[DFT-r2SCAN] cubic Y4AuGa12 (#229), 197Au Mössbauer spectroscopy: Au quadrupole splitting = 0.00 mm/s
[DFT-r2SCAN] cubic YMg2Au (#216), 197Au Mössbauer spectroscopy: Au quadrupole splitting = 0.00 mm/s
[DFT-r2SCAN] cubic Ra4Au (#221), 197Au Mössbauer spectroscopy: Au quadrupole splitting = 0.00 mm/s
[DFT-r2SCAN] Ca2AuSn (Fm-3m), 197Au Mössbauer spectrum: Au quadrupole splitting = 0.00 mm/s
[DFT-r2SCAN] tetragonal Cu5AuZn4 (#123), 197Au Mössbauer spectroscopy: Au quadrupole splitting = 0.00 mm/s
[DFT-r2SCAN] cubic Ta6NiAu (#200), 197Au Mössbauer spectroscopy: Au quadrupole splitting = 0.00 mm/s
[DFT-r2SCAN] LaAgAuIn (F-43m), 197Au Mössbauer spectrum: Au quadrupole splitting = 0.00 mm/s
[DFT-r2SCAN] half-Heusler DyAuPb, 197Au Mössbauer spectroscopy: Au quadrupole splitting = 0.00 mm/s